Calculations on a sheet of SrHfSe6 with PBE yield a D(E) averaged from about 0.2 eV below to about 0.2 eV above EF of 0.344 states/eV per atom.